Computed values

monoclinic HfPd₂Au₆ (C2/m), (100) facet, 11.7 Å film / HSE06 / density of states within about 0.2 eV of the Fermi energy: 0.366 states/eV per atom
tetragonal FePtNi₂ (I4̄m2) / PBEsol / volume: 11.9 Å³ per atom
SrGe₂As₂, two-dimensional (2D) nanosheet / mBEEF / ionisation energy: 4.90 eV
orthorhombic Nb₃N (Pnma) / r2SCAN+SOC / density of states within about 0.4 eV of the Fermi energy: 0.476 states/eV per atom
RuIr₂Co, (100)-oriented film, about 8 Å thick ({110} on the underlying tetragonal axes), with Pt for the outermost Ru / r2SCAN / net magnetic moment μ: 0.75 μ_B/atom
SrScCuSeTe2 (Cmcm), (110) surface, 4.0 Å film / PBEsol / surface energy: 0.61 J m-2
CuHg2InSe4 (Cm), (010) surface, 10.5 Å film / r2SCAN / ⟨d_NN⟩: 2.495 Å / separation of the film's two opposite outermost atomic planes: 9.132 Å / minimum interatomic distance: 2.339 Å
Pu2Pd2In (P4/mbm), (101) surface, 3.5 Å film / LDA (remark: not the ground state; doubtful: it includes the strain energy of another functional's geometry) / surface energy: 1.47 J m-2